Calculated properties

* RuCu2Al (#216): r2SCAN meta-GGA ⟨vF⟩ 5.424 10⁵ m/s
* Ni3Si (Pm-3m), -2.4% uniaxial strain along [110]: DFT (PBEsol) ⟨vF⟩ 1.731 10⁵ m/s, direction-averaged ωp 1.843 eV, direction-averaged ρλ 25.23 10⁻¹⁶ Ω m², E_strained − E_unstrained 6.636 meV per atom, uniaxial tensile stress (negative in compression) -8.943 GPa
* Ti2CuGa (#123), on the lattice of Ti2CuAl: vdW-DF (remark: doubtful) ⟨vF⟩ 2.530 10⁵ m/s
* NiAl2 (P-3m1): DFT-LDA (remark: doubtful) ⟨vF⟩ 5.924 10⁵ m/s
* CsCl-type PdMg: DFT-LDA (remark: doubtful) ⟨vF⟩ 6.487 10⁵ m/s
* alpha-Ti (P63/mmc), at 12 GPa: DFT (PBEsol) (remark: doubtful) ⟨vF⟩ 2.698 10⁵ m/s
* NiAs-type SnCu: PBE+SOC (remark: doubtful) ⟨vF⟩ 8.946 10⁵ m/s
* CuSn3 (#123): r2SCAN meta-GGA (remark: doubtful) ⟨vF⟩ 11.22 10⁵ m/s
* Ag2CuIn (#119): DFT (PBE) (remark: doubtful) ⟨vF⟩ 12.26 10⁵ m/s
* TiAu2Al (Fm-3m), on the lattice of ScAu2Al: DFT-LDA (remark: doubtful) ⟨vF⟩ 4.058 10⁵ m/s
* NaSn (#123), on the lattice of NaBi: WC ⟨vF⟩ 9.755 10⁵ m/s
* NaPb3 (Pm-3m): r2SCAN meta-GGA (remark: doubtful) ⟨vF⟩ 6.359 10⁵ m/s
* AuCu3-type YIn3, at 6 GPa: DFT (PBEsol) (remark: doubtful) ⟨vF⟩ 6.778 10⁵ m/s
* LaTe (#194): DFT (PBEsol) ⟨vF⟩ 3.806 10⁵ m/s, arithmetic mean of the Voigt and Reuss shear moduli 25.56 GPa, Hill-averaged Young's modulus 66.97 GPa, C11 72.81 GPa, C12 41.26 GPa, C13 54.18 GPa
* Ag (Fm-3m): DFT (PBEsol) ⟨vF⟩ 14.15 10⁵ m/s, arithmetic mean of the Voigt and Reuss shear moduli 35.72 GPa, Hill-averaged Young's modulus 97.44 GPa, C11 144.8 GPa, C12 106.9 GPa, C44 54.45 GPa; vs measured: shear modulus = 29 GPa (polycrystal, cast block, average over directions, torsion), Young's modulus = 82.7 GPa (isotropic), C11 = 124 GPa (single crystal, 300 K), C12 = 93.4 GPa (A1, single crystal, 298 K, adiabatic), C44 = 46.1 GPa (fcc, 298 K)
* B19 MoIr: PW91+SOC ⟨vF⟩ 5.393 10⁵ m/s
* D022 VAl3, at 6 GPa: DFT (PBE) ⟨vF⟩ 2.197 10⁵ m/s
* VN (#187), on the lattice of TaN: DFT (PBE) ⟨vF⟩ 2.001 10⁵ m/s, arithmetic mean of the Voigt and Reuss shear moduli 117.2 GPa, Hill-averaged Young's modulus 246.6 GPa, C11 254.4 GPa, C12 50.39 GPa, C13 -46.72 GPa; vs measured: unstrained VN (NaCl type, Fm-3m): shear modulus = 142 GPa, Young's modulus = 357 GPa
* L12 ScGa3 (#221): DFT (PBE) (remark: doubtful) ⟨vF⟩ 6.435 10⁵ m/s
* CaCuSe2 (#123): revPBE ⟨vF⟩ 6.884 10⁵ m/s
* hcp Re (P63/mmc), +2.4% biaxial strain in the (0001) plane: DFT (PBEsol) (remark: doubtful) ⟨vF⟩ 4.488 10⁵ m/s
* Ag3In (#25): PBE+D3(BJ) (remark: doubtful) ⟨vF⟩ 10.17 10⁵ m/s
* B2 PdCu: DFT (PBEsol) ⟨vF⟩ 3.587 10⁵ m/s, direction-averaged ωp 5.974 eV, direction-averaged ρλ 8.606 10⁻¹⁶ Ω m²
* B2 ZrRu (#221), -1.5% biaxial strain in the (001) plane: DFT (PBEsol) (remark: doubtful) ⟨vF⟩ 6.372 10⁵ m/s